Simulation summary

WC-type WN(11-20) surface, 5.7 Å thick by DFT-PBE (remark: doubtful) => density of states within about 0.2 eV of the Fermi energy 0.346 states/eV per atom
W, (111) film, thickness ≈ 7 Å, Ti substituted for the outermost W by DFT-PBEsol => density of states within about 0.2 eV of the Fermi energy 1.149 states/eV per atom